Simulation summary

Task: estimate the r2SCAN+rVV10 result for SiH3Cl adsorbed on (2×1)-reconstructed Si0.5Ge0.5(100) with each dimer atom capped by one H (supercell area of 1.22 nm²) (remark: one random arrangement of the alloy).
Answer: shortest adsorbate–surface Si–H distance (Si of the adsorbate, H of the surface) 2.77 Å